Simulation summary

r2SCAN meta-GGA predicts that Ru₂TaSi [I4/mmm] has an average Bader volume per Ru atom of 16.1 Å³ and an average Bader volume per Ta atom of 12.1 Å³.